Computed values

r2SCAN+rVV10 run on orthorhombic (Pca2_1) HfO2(111) ferroelectric capacitor with Ru(0001) electrodes at zero bias, 6 cation planes thick, hcp Ru strained to fit the film, abrupt single-domain model, polarization counted from cubic fluorite, with 1 O added for each outermost cation at its top interface, polarized toward the top interface, planes counted from the interface that the polarization points away from (remark: not checked against measurements) finished: avg. cation Bader charge, cation plane no. 1 = 2.57 e, avg. cation Bader charge, cation plane no. 2 = 2.66 e, avg. cation Bader charge, cation plane no. 3 = 2.66 e, avg. cation Bader charge, cation plane no. 4 = 2.66 e, avg. cation Bader charge, cation plane no. 5 = 2.65 e, avg. cation Bader charge, cation plane no. 6 = 2.65 e
r2SCAN+rVV10 run on (001) slab of Hf0.5Zr0.5O2 in the monoclinic P21/c phase between shorted Rh(110) capacitor plates, 8 cation planes thick, ordered alloy, clamped to the polar phase's lattice, twofold axis a along the polar phase's long axis, fcc Rh strained to fit the film, abrupt single-domain model, planes counted from an interface, mean of both sides (remark: not checked against measurements) finished: avg. cation Bader charge, cation plane no. 1 = 2.51 e, avg. cation Bader charge, cation plane no. 2 = 2.66 e, avg. cation Bader charge, cation plane no. 3 = 2.66 e, avg. cation Bader charge, cation plane no. 4 = 2.66 e